Simulation summary

When Ti3Sn (Pm-3m) ([111] axis strained uniaxially by +1%) is calculated with HSE06, the average DOS within approximately ±0.2 eV of the Fermi level is 0.844 states/eV per atom, the energy difference ΔE with respect to the unstrained lattice is 1.388 meV atom⁻¹ and the σ_uniaxial (tensile > 0) is 2.395 GPa.
We ran BLYP on SrAuZn2Ga (I4mm) and found that its average DOS within approximately ±0.2 eV of the Fermi level is 0.491 states/eV per atom.